DFT results

According to Stillinger-Weber (force field), rhombohedral Cd7S2Se2Te3 (space group R3m) has a G_VRH of 25.93 GPa, a Hill-averaged Young's modulus of 66.07 GPa, an elastic stiffness coefficient c11 of 82.84 GPa, an elastic stiffness coefficient c12 of 30.84 GPa, an elastic stiffness coefficient c13 of 29.65 GPa and an elastic stiffness coefficient c33 of 93.00 GPa.
According to DFT-PBEsol, cubic HfPbPd (space group F-43m) has a G_VRH of 53.45 GPa, a Hill-averaged Young's modulus of 140.6 GPa, an elastic stiffness coefficient c11 of 185.5 GPa, an elastic stiffness coefficient c12 of 96.98 GPa and an elastic stiffness coefficient c44 of 60.64 GPa.
According to PET-OMat-S (machine-learned potential), LaCuZnGa2 (space group I-4m2) has a G_VRH of 39.77 GPa, a Hill-averaged Young's modulus of 101.5 GPa, an elastic stiffness coefficient c11 of 139.6 GPa, an elastic stiffness coefficient c12 of 34.53 GPa, an elastic stiffness coefficient c13 of 56.56 GPa and an elastic stiffness coefficient c33 of 105.0 GPa.
According to r²SCAN+D3(BJ), triclinic F3INV (space group P-1) has a G_VRH of 7.52 GPa, a Hill-averaged Young's modulus of 19.54 GPa and a Poisson's ratio (Hill) of 0.299.
At the PET-OMat-S (machine-learned potential) level, ZrTa3Ga2 (space group Fmm2) shows a G_VRH of 85.35 GPa, a Hill-averaged Young's modulus of 216.6 GPa, a Poisson's ratio (Hill) of 0.269, a polycrystalline longitudinal sound velocity of 4.740 km s⁻¹, an aggregate shear-wave velocity V_S of 2.666 km s⁻¹ and a Debye characteristic temperature from elastic data of 338.1 K.
According to PET-OMAD-S (machine-learned potential), rhombohedral Mg2O6SiSn (space group R3) has a G_VRH of 96.55 GPa, a Hill-averaged Young's modulus of 242.1 GPa, a highest Gamma-point phonon wavenumber of the calculated cell of 690.3 cm-1, an excess enthalpy over a mechanical mixture of R-3 MgSiO3 and R-3 MgSnO3 of 31.48 meV/atom, a Poisson's ratio (Hill) of 0.254 and a polycrystalline longitudinal sound velocity of 7.782 km s⁻¹.
At the DFT-PBEsol level, rhombohedral F6GaRh (space group R-3) shows a G_VRH of 40.06 GPa, a Hill-averaged Young's modulus of 94.42 GPa, an elastic stiffness coefficient c11 of 89.35 GPa, an elastic stiffness coefficient c12 of 0.70 GPa and an elastic stiffness coefficient c13 of 44.31 GPa.
According to PET-MAD-S 1.6 (machine-learned potential), orthorhombic C2RhY (space group Amm2) has a G_VRH of 81.96 GPa, a Hill-averaged Young's modulus of 211.5 GPa, a Poisson's ratio (Hill) of 0.290, a polycrystalline longitudinal sound velocity of 6.415 km s⁻¹, an aggregate shear-wave velocity V_S of 3.486 km s⁻¹ and a Debye characteristic temperature from elastic data of 488.9 K.
According to DFT-PBEsol, hexagonal BiLiSr (space group P-6m2) has a G_VRH of 21.30 GPa, a Hill-averaged Young's modulus of 51.83 GPa, an elastic stiffness coefficient c11 of 71.19 GPa, an elastic stiffness coefficient c12 of 17.30 GPa and an elastic stiffness coefficient c13 of 8.64 GPa.
According to SevenNet-0+D3(BJ) (machine-learned potential), ZnAl2SnO6 (space group P-3m1) has a G_VRH of 49.05 GPa, a Hill-averaged Young's modulus of 122.2 GPa, an elastic stiffness coefficient c11 of 253.5 GPa, an elastic stiffness coefficient c12 of 106.6 GPa, an elastic stiffness coefficient c13 of 35.52 GPa and an elastic stiffness coefficient c33 of 61.41 GPa.
At the SevenNet-0 (machine-learned potential) level, RhAl3 (space group Pm-3n) shows a G_VRH of 37.29 GPa, a Hill-averaged Young's modulus of 102.6 GPa, an elastic stiffness coefficient c11 of 221.7 GPa, an elastic stiffness coefficient c12 of 95.25 GPa, an elastic stiffness coefficient c44 of 25.80 GPa and a Poisson's ratio (Hill) of 0.376.
At the MACE-MPA-0 (machine-learned potential) level, hexagonal Co3Mo2Pt (space group P-6m2) shows a G_VRH of 61.65 GPa, a Hill-averaged Young's modulus of 168.8 GPa, an elastic stiffness coefficient c11 of 320.9 GPa, an elastic stiffness coefficient c12 of 214.9 GPa, an elastic stiffness coefficient c13 of 130.4 GPa and an elastic stiffness coefficient c33 of 342.2 GPa.